DFT results

Q: What does r2SCAN meta-GGA give for an AgAl2MgSr(010) slab (Imm2, orthorhombic) (6.8-Å-thick slab)?
A: The vacuum work function is 3.5 eV.

Task: estimate the DFT-LDA result for a Mo2Ru3W(11-20) slab (P-6m2, hexagonal) (6.9-Å-thick slab).
Answer: vacuum work function 4.5 eV

Task: estimate the HSE12 result for a Se5SiY5(100) slab (C2/m, monoclinic) (18.2-Å-thick slab).
Answer: vacuum work function 3.1 eV

Q: What does HSE06 hybrid DFT give for the (11-20) surface of HfZrCTe (P-3m1) (5.2 Å film)?
A: The vacuum work function is 3.9 eV.

Task: estimate the HSE06 hybrid DFT result for a Co2Fe2NiPt(10-10) slab (P-3m1, trigonal) (14.0-Å-thick slab).
Answer: vacuum work function 4.1 eV

Q: What does HSE12s give for the (101) surface of Ti5In4Al (P4/mmm) (8.7 Å film)?
A: The vacuum work function is 3.5 eV.

Task: estimate the vdW-DF3-opt2 result for the (110) surface of Pt5Cu (P4/mmm) (7.8 Å film).
Answer: vacuum work function 5.8 eV

Task: estimate the HSE06 hybrid DFT result for a CoIr2Pt(11-20) slab (R3m, rhombohedral) (6.7-Å-thick slab) (remark: doubtful).
Answer: vacuum work function 4.7 eV